| formula | symmetry | case | functional | remark | result |
|---|---|---|---|---|---|
| elementary step cyclo[C(CHCH)CCHCHCH]* → cyclo[C(CCH)CCHCHCH]* + H* on the Rh(211) surface | - | - | optB88-vdW//rev-vdW-DF2 | the same calculation in rev-vdW-DF2 missed its lab check | ETS − EIS, with the adsorbed reactant as initial state 0.56 eV |
| Si(100)-(2×1), with one Cl on each dimer atom | - | etch step (*Si)2SiCl2 + H2O(g) → (*Si)SiCl2(OH) + *SiH (H2O breaking the Si-Si back bond; once the site has reacted with 1 Cl2), 1.18 nm² cell | r²SCAN+rVV10 | not checked against measurements; includes the strain of a crowded layer | binding energy of the reactant to the surface (negative if bound) -0.18 eV; energy of reaction (infinitely separated reactants to product) -1.63 eV |
| interstitial H at the coincidence interface of C54 TiSi2(001) with Ta-terminated WC-type TaN(0001) | - | one solute atom per 1.38 nm², matched at 7:19 surface cells, rotated by 4.2°, TaN strained by -1.2% and -1.8%, with a the shortest axis and c the longest | DFT (PBEsol) | the same calculation in r2SCAN missed its lab check; an idealized interface, with no sites tried inside the TaN; the conductor would break within itself first | ΔW_sep per solute atom (Rice-Wang), solute on the TiSi2 fracture surface, negative for embrittlement -0.03 eV |
| rhombohedral indium gallium zinc oxide | R3m | Nb_In, modeled as ordered, q = +2 defects at 1E20/cm³, no phonon scattering by electrons or holes | HSE06 (partly with r²SCAN force constants) + T-matrix and Boltzmann transport | the same calculation in r2SCAN missed its lab check on dopants that give free carriers; the change in the bonds probably reaches beyond the atoms calculated; the real, disordered material conducts heat much less well | average phonon-defect scattering rate at 0.5 THz due to the mass difference only 0.00052 ns⁻¹; average phonon-defect scattering rate at 1 THz due to the mass difference only 0.0082 ns⁻¹; average phonon-defect scattering rate at 1.5 THz due to the mass difference only 0.046 ns⁻¹; average phonon-defect scattering rate at 2 THz due to the mass difference only 0.14 ns⁻¹; average phonon-defect scattering rate at 3 THz due to the mass difference only 11 ns⁻¹; average phonon-defect scattering rate at 4 THz due to the mass difference only 3.3 ns⁻¹ |
| intermediate in the gas-phase formation of CoH2(CO)3 from Co(CO)3 and H2 via oxidative addition | - | doublet, with both the old and the new bonds | ωB97X-D3(BJ) | - | length of the H-H bond cleaved in the reaction 0.86 Å; breaking H–H bond order from Mayer analysis 0.65; d(Co–H) for the bond formed by the reaction 1.65 Å; MBO of the Co–H bond that forms in the reaction 0.33 |
| CHNH2 adsorbed on Si-terminated C49-TiSi2(021) (axes a < c < b) | - | - | RPBE//rev-vdW-DF2 | the same calculation in rev-vdW-DF2 missed its lab check | formation energy (gas-phase references: CH4, NH3, H2) 1.74 eV |
| NH3 on NH-precovered Ru(0001) (5.9 NH/nm²) | - | in-plane cell area 1.02 nm² | RPBE//rev-vdW-DF2 | the same calculation in rev-vdW-DF2 missed its lab check on clean surfaces | adsorption energy, with more negative values meaning stronger binding -0.27 eV; adsorption energy relative to that on the clean surface (positive = destabilized) 0.38 eV |
| ionizing collision of an electron with a free TaCl2(NH2) molecule producing TaCl(NH2) + Cl⁺ + 2e | - | - | PBE0-D3(BJ)//ωB97X-D3(BJ) | not checked against measurements; a ground state's spin is unsure | Eth (thermochemical, 0 K) 17.92 eV |
| amorphous SiOCN (hydrogen content 11 at.%, cell composition Si40O40N18C10H14) | - | reaction Si-C + HF → Si-F + H-C of one molecule with one Si-C bond, at one 1.84 Å bond picked for a low transition state, with the attacked Si bonded to 2 O, 1 N and 1 C, and the leaving C to 4 Si at angles of 96°, 103° and 119° to the bond | r²SCAN on r²SCAN+rVV10 geometries | barely checked against measurements; the glass is a bond-switching model; other bonds change too; probably about 0.2 eV too low, to judge by coupled cluster on molecules; the highest of 2 saddles; the H passes by way of another atom; a higher saddle may lie on the way | energy of the activated complex relative to the free gas and the bare glass 1.01 eV; Ea (from the molecule's lowest state next to the bond) 1.41 eV |
| one excess Ru atom in amorphous Si-rich silicon nitride (SiN) hydrogenated to 13 at.% H | - | 0 charge state, average over supercells | DD-PBE0 on r²SCAN geometries | not checked against measurements; the glass is a bond-switching model | Em (10 Å, from lowest-energy site) 4.26 eV |
| cubic aluminum | Fm-3m | chromium on the aluminum sublattice at the γus configuration for (111) slip by 1/6[11-2] | r2SCAN meta-GGA | not checked against measurements | E_seg at the site nearest the fault plane, negative for binding 0.074 eV; minimum segregation energy among sites near the fault, negative if attractive -0.005 eV; change in fault energy per 1% of sites, estimated for a dilute random solid solution 4.0 mJ/m² |
| gas-phase dissociative ionization e⁻ + AlMe(NCO) → Al(NCO)⁺ + CH3 + 2 e⁻ | - | - | CCSD(T)//ωB97X-D3(BJ) | not checked against measurements | Eth (thermochemical, 0 K) 10.61 eV |
| a free-standing (111) film of 2 cation layers cut from polar orthorhombic (Pca21) ZrO2 | - | polar axis c, in-plane lattice relaxed, with areas as cut, bare, faces named by its polarization as cut | one-shot HSE06 on r²SCAN+rVV10 orbitals and geometries | not checked against measurements; the film left that phase as it relaxed, and what it became depends on the search | surface excess energy per unit area relative to the parent crystal, averaged over both sides 0.795 J m-2; ΔE_tot w.r.t. the bulk P21/c phase 630.0 meV per cation |
| elementary step *RuF5 + *SiI3 → *RuF4 + *SiFI3 on the Ru–Si-terminated RuSi(110) surface (CsCl structure) | - | - | optB88-vdW//rev-vdW-DF2 | the same calculation in rev-vdW-DF2 missed its lab check; only an estimate, as no saddle converged; further bonds break past the saddle | activation barrier from reactants adsorbed at infinite separation 0.77 eV |
| wz-AlN:Zn,Hf with 8.33% Zn and 8.33% Hf as percentages of all cation sites | - | (0001)-oriented film at -1% biaxial strain, single Al40Zn4Hf4N48 special quasirandom structure | DFT (PBEsol) | the same calculation in r2SCAN+rVV10 missed its lab check | ion-clamped dielectric constant perpendicular to c 5.01; high-frequency relative permittivity ε∞ along c 5.36 |
| gaseous Pd(hfac) | - | name: (hexafluoroacetylacetonato)palladium | binary-encounter-Bethe (BEB) theory on Hartree-Fock orbitals with an ωB97M-V threshold | not checked against measurements; its ionization threshold is unsure; Hartree-Fock's electronic state may differ from DFT's | electron-impact TICS at 70 eV 18.8 Å²; electron-impact TICS at 100 eV 20.0 Å²; electron-impact TICS at 200 eV 18.1 Å²; electron-impact TICS at 500 eV 11.9 Å²; electron-impact TICS at 1000 eV 7.53 Å² |
| zinc-blende gallium phosphide | - | Ni_Ga | HSE06 hybrid DFT | this method missed its lab check | highest stable charge state 0.00 e; minimum stable charge state -2 e |
| amorphous In-Ga-Zn-O (In:Ga:Zn = 1:4:1) | - | Ga atom (neighbours O at 1.81, 1.81 and 1.87 Å; nearest metal Ga at 3.14 Å; 1.75 Å from the defect) with the most spin in its sphere at an O vacancy (charge +1; the missing O was bonded to 3 Ga; nearest metals Ga at 1.7 Å, Ga at 2.1 Å, Ga at 2.4 Å, Ga at 3.4 Å and In at 3.6 Å) | HSE06 on r²SCAN geometries | a learned potential made the glass; this form is never the stable one in HSE06 | s-projected atomic spin population (PAW sphere) 0.054 electrons; on-site p spin magnetisation within the PAW radius 0.077 electrons; local d spin magnetization in the PAW sphere 0.011 electrons |
| amorphous In-Ga-Zn oxide (In:Ga:Zn = 2:3:1) | - | O atom (bonded to 1 In and 2 Ga; 2.55 Å from the defect) at interstitial H (charge +1; as a hydroxyl; nearest metals Ga at 2.6 Å, In at 2.6 Å, Ga at 2.7 Å, In at 2.8 Å and In at 3.0 Å) | HSE06 on r²SCAN geometries | such values missed their lab check; a learned potential made the glass | oxygen-17 quadrupolar coupling C_Q 4.62 MHz |
| gaseous NbFCl⁻ | - | triplet, anion of: chlorofluoroniobium | r²SCAN-D4//ωB97X-D3(BJ) | a ground state's spin is unsure | electronic energy of the quintet relative to the triplet -0.17 eV |
| the gas-phase ligand exchange SiHCl3 + SiH2I2 → SiHCl2I + SiH2ClI | - | - | transition-state theory with Eckart tunneling on ωB97M-V//ωB97X-D3(BJ) | not checked against measurements | log10 of the reaction efficiency k/k_coll at 100 °C in the high-pressure limit -28.7; log10 of the reaction efficiency k/k_coll at 200 °C in the high-pressure limit -23.8; log10 of the reaction efficiency k/k_coll at 300 °C in the high-pressure limit -20.6; log10 of the reaction efficiency k/k_coll at 400 °C in the high-pressure limit -18.3 |
| m-hafnium oxide | - | Au_Hf, atoms exchanged with reservoirs of the pure elements | rev-vdW-DF2 with HSE06 band edges | not checked against measurements | midgap formation energy 11.10 eV; favored charge state for the Fermi level at the gap center -1 e |
| TiCl(NH2)⁻(g) → TiCl⁻(g) + NH2(g) | - | - | ωB97M-V//ωB97X-D3(BJ) | not checked against measurements | dissociation energy D_0 3.74 eV |
| amorphous Si3N4 with 4.3 NH2 and 4.3 NH per nm² | - | reaction N-H* + MoOF4 → N-MoF4(OH)*, 1.16 nm² cell | r²SCAN+rVV10 | one patch of a glass that a learned potential made; the saddle may be that of another motion; the slab has a lower form | atoms-in-molecules (AIM) charge of the reacting Mo atom at the transition state 3.02 e; atoms-in-molecules (AIM) charge of the reacting O atom at the transition state -1.08 e |
| cubic yttrium oxide | - | Al_i | r2SCAN meta-GGA | this charge state isn't settled | aluminum Bader net charge at a total defect charge of 0 1.30 e; aluminum Bader net charge at a total defect charge of -1 0.24 e |
| wurtzite InN | P63mc | F on N's site, charge +2 | DFT (PBEsol) | the host's gap nearly or wholly closes in this functional | F–In stretching force constant for the 3 nearest In neighbors 0.5 eV/Å²; F–In stretching force constant for the 4th nearest In atom 0.0 eV/Å² |
| Al at the Σ13 (510)[001] symmetric tilt grain boundary in bcc Mo | - | one solute atom per 0.76 nm² | DFT (PBEsol) | only its sign in r2SCAN was checked against measurements | Rice-Wang change in work of separation per solute atom, solute at its most stable site on either fracture surface (negative if embrittling) -1.00 eV |
| AlFI2* → AlFI* + I* on the Al-terminated Al3Ta(110) surface | - | - | r²SCAN+rVV10//rev-vdW-DF2 | this method puts whole depositions too far uphill | surface reaction energy ΔE, each adsorbate in its own cell 0.55 eV |
| cubic cuprous oxide | Pn-3m | V_O, most stable geometry for each charge state | r2SCAN meta-GGA | not checked against measurements | principal value of the isotropic elastic dipole tensor, P, for q = 0 (positive = expansive) -15.5 eV |
| amorphous In-Ga-Zn-O (In:Ga:Zn = 2:2:1) | - | O atom (bonded to 2 Ga and 1 Zn; 2.73 Å from the defect) at interstitial H (charge +1; as a hydroxyl; nearest metals In at 2.6 Å, Ga at 2.6 Å, In at 2.7 Å, Ga at 2.7 Å and Ga at 3.0 Å) | r2SCAN meta-GGA | not checked against measurements; a learned potential made the glass; without the cell's charged background, about 0.2 eV higher per unit of positive charge; with the core hole its sign may differ | initial-state ΔBE(O 1s) vs. the O mean in the defect-free film 0.38 eV; initial-state O 1s core-level binding energy shift relative to the same atom in the defect-free structure 0.10 eV |
| ZrO2 in the polar orthorhombic Pca2_1 structure with Al replacing 3.12% and Y replacing 3.12% of the cations, charge-balanced by vacancies on 1.56% of the O sites | - | zero pressure, one Zr30AlYO63 SQS | r2SCAN meta-GGA | not checked against measurements | B_VRH 192 GPa; GH 94 GPa |
| alpha-Al2O3 | R-3c | C on Al's site, charge +2, spin 1/2, about C1 symmetry, nucleus: O with 3 Al at 1.77 to 1.86 Å, 2.73 Å from the atom with the most spin | r²SCAN on HSE06 geometries | - | eQV_zz/h at the ¹⁷O nucleus 3.78 MHz; spin-up minus spin-down electron count in the atom's Voronoi cell 0.031 electrons |